Computed values

MoO2Cl2 on Mo(110) bearing a (2×1) half layer of O at threefold sites, molecular adsorption, coverage 0.89 nm⁻²; r2SCAN+rVV10 (remark: partly dissociated, with a bond stretched by over 18%); net Bader charge of the adsorbate: -0.88 e; adsorption-induced work function change: 0.48 eV